DFT results

| compound | symmetry | system | functional | calculated energy band gap [eV] |
|---|---|---|---|---|
| CaLaRhPd | C2 | - | hybrid DFT (HSE06) | 0.0 |
| LaAl2B2 | P-3m1 | - | vdW-DF-cx | 0.0 |
| MoAlC | P4/nmm | - | LAK | 0.0 |
| RbSeO4 | P-1 | at the lattice parameters of KSeO4 | hybrid DFT (HSE06) | 5.9 |